Simulation summary

With r²SCAN+D3(BJ)-ATM, we obtain for NbZr$_4$TiN$_6$ [P4mm] an atomic volume of 11.4 Å3/atom. With HSE12s, we obtain for TaVGa [Imma] (ε$_{biax}$ = +1% in the (100) plane) a near-Fermi-level density of states (DOS, window half-width ≈ 0.2 eV) of 0.513 states/eV per atom, an energy relative to the unstrained structure of 3.705 meV/atom and a half-trace of the in-plane stress tensor (compression negative) of 3.876 GPa. With MACE-MPA-0 (machine-learned potential), we obtain for CsMgZn3Bi3 [Pmm2] an atomic volume of 31.8 Å3/atom. Calculations on Hf$_3$TiMo$_2$Pt$_2$ [I4mm] with PBEsol yield a polycrystalline longitudinal sound velocity of 4.415 km s⁻¹, a polycrystalline shear wave velocity of 2.141 km s⁻¹ and a Debye temperature from elastic constants of 278.2 K. With r2SCAN, we obtain for Ca$_2$NiPtGa [Imm2] (under an applied pressure of 1.5 GPa) a longest Ca bond length in the first coordination shell of 3.534 Å and a dilatation ΔV/V of -1.909 %. With PET-OMat-S (machine-learned potential), we obtain for Hf2GaN [P63/mmc] (+0.5% uniaxial strain along [1-100]) (remark: without LO-TO splitting) a maximum zone-center phonon frequency (no LO-TO splitting) of 533 cm^-1. With PBEsol, we obtain for Mg$_3$ZnSeTe$_3$ [Pm] a ΔH$_f$ of -0.78 eV/atom. With HISS, we obtain for Ag$_3$SO$_4$F [P$\bar{4}$3m] an atomic volume of 14.1 Å3/atom. With r2SCAN, we obtain for KInO$_2$ [R3m] a ΔH$_f$ of -1.81 eV/atom. With r2SCAN, we obtain for InAl$_6$Sb$_7$ [R3m] an electron band mass of 0.28 m0. With r2SCAN, we obtain for VTiSiC$_3$ [P3m1] a lattice constant a of 3.161 Å, a cell parameter along the c axis of 8.029 Å, a ρ of 3.893 g/cm3, a ⟨d$_{NN}$⟩ of 1.924 Å, a distance from titanium to the closest atom in its first coordination shell of 2.003 Å and a longest Ti bond length in the first coordination shell of 2.111 Å. With PBEsol, we obtain for Zn3Al2S5Se [R3] (-1.5% biaxial strain in the (0001) plane, other dimensions held) a static relative permittivity of 8.6. Calculations on Ga2Al2N3As [P3m1] (+2% biaxial strain in the (0001) plane) with LAK yield a near-Fermi-level density of states (DOS, window half-width ≈ 0.2 eV) of 0.073 states/eV per atom. Calculations on Cd$_2$MgS$_2$Te [I$\bar{4}$m2] with HSE06 yield a computed VBM–CBM gap of 1.80 eV. With HSE06, we obtain for Cd$_2$Zn$_3$Se$_5$ [R3m] (lattice parameters set to Mg$_2$Zn$_3$Se$_5$ values) a computed direct band gap of 1.878 eV. Calculations on Lu$_3$Ni$_2$O$_6$ [I4/mmm] with PET-OMat-S (machine-learned potential) yield an atomic volume of 11.5 Å3/atom. Calculations on CaBeAsH [P3m1] with HLE16 yield an electron band mass of 0.68 m0. With GAM, we obtain for AgCuAl$_2$Te$_4$ [I$\bar{4}$2m] an atomic volume of 31.4 Å3/atom. Calculations on Fr2Li2Hg2TeSe3 [C2] with PBEsol (remark: doubtful) yield a mean clamped-ion dielectric constant of 7.258 and an orientationally averaged refractive index in the long-wavelength limit of 2.694. Calculations on HfZrTa2V4Ge4 [I4mm] with MACE-MPA-0 (machine-learned potential) yield a compression modulus of 178 GPa. Calculations on CaMgSe$_2$ [P4/mmm] (ε$_{biax}$ = -0.5% in the (100) plane) with B3LYP yield a computed VBM–CBM gap of 2.50 eV. Calculations on W$_4$CuGa [I422] with MS2 yield a near-Fermi-level density of states (DOS, window half-width ≈ 0.2 eV) of 0.573 states/eV per atom. Calculations on MgZrPdAg [F-43m] with HSE06 yield an elastic stiffness coefficient c$_{44}$ of 40.51 GPa, a Poisson's ratio (Hill) of 0.368, a polycrystalline longitudinal sound velocity of 4.521 km s⁻¹, a polycrystalline shear wave velocity of 2.064 km s⁻¹ and a Debye temperature from elastic constants of 263.4 K. With PBEsol, we obtain for CdN$_6$ [C2] ([100] axis strained uniaxially by -1.2%) an atomic volume of 14.5 Å3/atom. With HSE06, we obtain for ZrNb2Si2C5 [R3m] an atomic volume of 13.0 Å3/atom. With LDA, we obtain for Ca$_3$AsBrCl$_2$ [P4/mmm] an electron band mass of 0.39 m0. With r2SCAN, we obtain for Pb2GeSn [P3m1] (-0.8% biaxial strain in the (0001) plane) a perpendicular strain ε$_⊥$ along the (0001) normal of 0.445 %. With PBEsol, we obtain for Ag$_2$Zn$_2$AlGaS$_6$ [P1] (remark: doubtful) a hole effective mass m$_h$* harmonically averaged over directions of 1.102 m0. Calculations on NaCa2TaO5 [Immm] with r²SCAN+D3(BJ)-ATM yield an electron band mass of 1.58 m0. Calculations on LiAgSe [P6$_3$/mmc] with LDA (remark: doubtful: it includes the strain energy of another functional's geometry) yield a ΔH$_f$ of -0.53 eV/atom. Calculations on Al2B2P3As [P3m1] with HSE06 (remark: without LO-TO splitting) yield a maximum zone-center phonon frequency (no LO-TO splitting) of 749 cm^-1. With LDA, we obtain for CaGa$_2$ [P6$_3$/mmc] a near-Fermi-level density of states (DOS, window half-width ≈ 0.4 eV) of 0.156 states/eV per atom.